With HISS, we obtain for In on Al's site near the interface of Al2O3 on As-terminated In0.5Ga0.5As(001) (5.1 Å into the amorphous Al2O3 from interface 1, the upper As-terminated (001) face of In0.5Ga0.5As against Al2O3, at a site bonded to 5 O) (remark: one site in one model; shallow levels aren't counted) a stable charge from the valence band maximum to the conduction band minimum of In0.5Ga0.5As of 0.00 e.
With r²SCAN, we obtain for As_Ga near the interface of pseudomorphic In0.5Ga0.5As on InP(001) (5.2 Å into the In0.5Ga0.5As from interface 1, at a site bonded to 4 As) (remark: one site in one model; shallow levels aren't counted) a stable charge from the valence band maximum to the conduction band minimum of In0.5Ga0.5As of 1 e.